Computed values

We ran r²SCAN+rVV10 on N2H4 adsorbed on 4H-SiC(0001), with one H on each top Si atom (coverage 1.02 per nm², intact) (remark: not checked against measurements) and found that its adsorption energy E_ads (negative = exothermic) is -0.19 eV.
When HCHO on Mo(110) is calculated with rev-vdW-DF2 (remark: this method missed its lab check), the E_ads (negative if bound) is -2.39 eV and the ΔE_form with CH4, H2O and H2 gases as the energy reference is -0.06 eV.
When N2H4 on TiN(111) with the next N layer replaced by a full layer of O (molecularly adsorbed at 1.08 per nm²) is calculated with RPBE (remark: not checked against measurements; the slab relaxes otherwise than in r2SCAN+rVV10; an idealized termination), the adsorption energy E_ads (negative = exothermic) is -0.53 eV.
When SiI3CH2CHCH2* on Si-terminated CoSi2(111) is calculated with r²SCAN+rVV10//rev-vdW-DF2 (remark: the same calculation in rev-vdW-DF2 missed its lab check), the E_ads (negative if bound) is -1.24 eV and the formation energy w.r.t. CH4(g) + SiH4(g) + HI(g) + H2(g) is -0.17 eV.
When AlMe3 adsorbed on amorphous Al2O3 with 7.2 OH per nm² (molecularly adsorbed at 0.90 per nm²) is calculated with r²SCAN+rVV10 (remark: not checked against measurements; one small patch, and a learned potential made the glass; counts from the monomer, though the vapour can be largely dimers; the surface is metastable, as it has a lower form; at best metastable, as a reacted form is lower in r2SCAN+rVV10; a bond of the surface opens), the adsorption energy E_ads (negative = exothermic) is -1.90 eV.
We ran vdW-DF2 on H2 adsorbate on a clean RuAl(110) substrate (molecularly adsorbed at 1.00 per nm²) (remark: the same calculation in r2SCAN+rVV10 missed its lab check; partly dissociated, with a bond stretched by over 18%) and found that its adsorption energy E_ads (negative = exothermic) is -0.35 eV.
We ran r²SCAN+rVV10 on C2H6 on α-quartz SiO2(0001) with 9.7 geminal silanols per nm² (molecularly adsorbed at 0.70 per nm²) (remark: this method missed its lab check) and found that its adsorption energy E_ads (negative = exothermic) is -0.23 eV.
When atomic O adsorbed on bare GaAs(110) (coverage 0.74 per nm²) is calculated with r²SCAN+rVV10 (remark: this method missed its lab check; a bond of the surface opens), the adsorption energy E_ads (negative = exothermic) is -4.38 eV and the adsorption energy E_ads, with ½ E(O2) as the adsorbate reference is -1.55 eV.
We ran RPBE//rev-vdW-DF2 on SiH3Cl adsorbed on tetragonal MoSi2(110) with mixed Mo/Si termination (remark: the same calculation in rev-vdW-DF2 missed its lab check) and found that its E_ads (negative if bound) is -0.71 eV and its ΔE_form with SiH4, HCl and H2 gases as the energy reference is -1.39 eV.
We ran rev-vdW-DF2 on atomic F adsorbed on W(110), with half a layer of O in threefold hollows (2×1) (adsorbate density 0.88 nm^-2) (remark: not checked against measurements) and found that its adsorption energy E_ads (negative = exothermic) is -4.92 eV and its adsorption energy E_ads, with ½ E(F2) as the adsorbate reference is -3.74 eV.
When F adatom on Ir(111) is calculated with optB88-vdW//rev-vdW-DF2 (remark: the same calculation in rev-vdW-DF2 missed its lab check), the E_ads (negative if bound) is -3.62 eV and the reaction energy of formation from gaseous HF and gaseous H2 is 0.18 eV.
When TiI4 on (2×1) Si0.5Ge0.5(100) with the dimer dangling bonds saturated by hydrogen, one H per dimer atom (molecularly adsorbed at 0.82 per nm²) is calculated with RPBE-D3//r²SCAN+rVV10 (remark: not checked against measurements; one random arrangement of the alloy), the adsorption energy E_ads (negative = exothermic) is -0.58 eV.
We ran rev-vdW-DF2//r²SCAN+rVV10 on BuNH2 adsorbed on β-Si3N4(0001) with 6.0 NH2 and 6.0 NH per nm² (molecularly adsorbed at 0.67 per nm²) (remark: not checked against measurements) and found that its adsorption energy E_ads (negative = exothermic) is -0.44 eV.
When SiH3(NiPr2) adsorbate on non-crystalline HfO2 with an areal density of 6.7 OH groups per nm² (molecularly adsorbed at 0.84 per nm²) is calculated with r²SCAN+rVV10 (remark: not checked against measurements; one small patch, and a learned potential made the glass), the adsorption energy E_ads (negative = exothermic) is -1.02 eV.
When MoCl5 on mono-Cl-terminated Si(100)-(2×1), both dimer atoms carrying one Cl each (molecularly adsorbed at 0.85 per nm²) is calculated with r²SCAN+rVV10 (remark: not checked against measurements), the adsorption energy E_ads (negative = exothermic) is -0.40 eV.
When H2 adsorbed on Ru(0001) precovered with 6.9 CH3 per nm² (1.02 nm² cell) is calculated with RPBE//rev-vdW-DF2 (remark: the same calculation in rev-vdW-DF2 missed its lab check on clean surfaces), the E_ads (negative if bound) is -0.10 eV.